Computed values

Q: What does r²SCAN give for intermetallic Sc₂Ir₃Al (space group Cmmm)?
A: The nearest neighbours (Ir–Al) is 2.66 Å and the nearest neighbours (Sc–Ir) is 2.69 Å.

Q: What does r2SCAN+rVV10 give for RbK₂ScI₆ (rubidium potassium scandium iodide) (space group R3)?
A: The nearest neighbours (Sc–I) is 2.90 Å, the nearest neighbours (K–I) is 3.43 Å and the nearest neighbours (Rb–I) is 3.49 Å.

Task: estimate the r²SCAN result for Tl₂Zr(PO₄)₂ (space group P3̄).
Answer: nearest neighbours (P–O) 1.52 Å, nearest neighbours (Zr–O) 2.08 Å and nearest neighbours (Tl–O) 2.75 Å

Q: What does r2SCAN+rVV10 give for CeHgI₆ (cerium mercury iodide) (space group P3̄1m)?
A: The nearest neighbours (Ce–I) is 3.03 Å and the nearest neighbours (Hg–I) is 3.03 Å.

Task: estimate the r²SCAN result for intermetallic Ca₇In₁₀ (space group R3̄m).
Answer: nearest neighbours (In–In) 2.92 Å and nearest neighbours (Ca–In) 3.11 Å

Q: What does r2SCAN+rVV10 give for C₁₂H₁₀N₂O (space group Pc)?
A: The nearest neighbours (H–N) is 1.02 Å, the nearest neighbours (C–H) is 1.08 Å, the nearest neighbours (C–O) is 1.23 Å and the nearest neighbours (C–N) is 1.33 Å.

Task: estimate the r2SCAN+rVV10 result for Rb₃AcO₃ (rubidium actinium oxide) (space group Imma).
Answer: nearest neighbours (Ac–O) 2.34 Å and nearest neighbours (Rb–O) 2.74 Å

Task: estimate the r2SCAN+rVV10 result for α-PbO2-type calcium dichloride.
Answer: nearest neighbours (Ca–Cl) 2.72 Å

Task: estimate the r²SCAN result for BaV₂O₄(SeO₃)₂·H₂O (space group P2₁/c).
Answer: nearest neighbours (H–O) 0.97 Å, nearest neighbours (V–O) 1.60 Å, nearest neighbours (Se–O) 1.66 Å and nearest neighbours (Ba–O) 2.73 Å

Task: estimate the r²SCAN result for K₂MgCuH₅ (potassium magnesium copper hydride) (space group Cmc2₁).
Answer: nearest neighbours (Cu–H) 1.59 Å, nearest neighbours (Mg–H) 1.86 Å and nearest neighbours (K–H) 2.59 Å

Task: estimate the r²SCAN result for intermetallic RhZn₈ (space group I4/mmm).
Answer: nearest neighbours (Rh–Zn) 2.66 Å and nearest neighbours (Zn–Zn) 2.66 Å

Q: What does r²SCAN give for K₂PuPd₃H₁₂ (potassium plutonium palladium hydride) (space group R3̄m)?
A: The nearest neighbours (Pd–H) is 1.66 Å, the nearest neighbours (Pu–H) is 2.30 Å and the nearest neighbours (K–H) is 2.49 Å.

Q: What does r²SCAN give for Ca₂Ni₄RhSb₃ (calcium nickel rhodium antimonide) (space group P4̄m2)?
A: The nearest neighbours (Ni–Sb) is 2.48 Å, the nearest neighbours (Ni–Rh) is 2.50 Å and the nearest neighbours (Ca–Ni) is 3.22 Å.

Q: What does r2SCAN+U give for Pb₂MgNpO₆ (lead magnesium neptunium oxide) (space group C2/m)?
A: The nearest neighbours (Np–O) is 1.97 Å, the nearest neighbours (Mg–O) is 2.11 Å and the nearest neighbours (Pb–O) is 2.53 Å.

Task: estimate the r²SCAN result for intermetallic SrScPt₂Ga₂ (space group P3̄m1).
Answer: nearest neighbours (Pt–Ga) 2.54 Å, nearest neighbours (Sc–Pt) 2.89 Å and nearest neighbours (Sr–Ga) 3.40 Å

Q: What does r²SCAN give for intermetallic Yb₃Pd₄ (space group R3̄)?
A: The nearest neighbours (Pd–Pd) is 2.85 Å and the nearest neighbours (Yb–Pd) is 2.85 Å.